Simulation summary

amorphous HfO2 with 6.7 OH per nm², surface Hf atom (bonded to 6 O, and to Cl of the adsorbate; 3.3 Å below the adsorbate-free surface's top heavy atom) beside intact adsorbed GaCl3, coverage 0.84 per nm² | r2SCAN ΔSCF on r2SCAN+rVV10 geometries (remark: its lab check passed, but had no case like this; one small patch, and a learned potential made the glass; a bond of the surface opens; less sure for a transition metal in a compound) | Hf 4f7/2 relative binding energy (substrate line set to zero): 0.30 eV | Hf 4f7/2 XPS shift due to initial-state effects, measured from the substrate's own peak: 0.28 eV | Hf 4f7/2 final-state shift vs. the substrate line: 0.02 eV